Simulation summary

crystal; symmetry; functional; splitting of the top two valence bands [eV]
KCu2InCl6; R-3; r2SCAN+rVV10; 0.00
monoclinic NaPb2LaSe4; P2/m; r2SCAN+rVV10; 0.48
cubic Y2HgS4; Fd-3m; r2SCAN+rVV10; 0.00
Ba3Sc2O5F2; I4/mmm; DFT-r2SCAN; 0.00
trigonal Ta3SeI3Br4; P3m1; r2SCAN+rVV10; 0.00
monoclinic C10H11BrO3; Cc; r2SCAN+rVV10; 0.00
Ag2Zn3F8; C2/m; DFT-r2SCAN; 0.04
Li2Mo4O13; P-1; DFT-r2SCAN; 0.03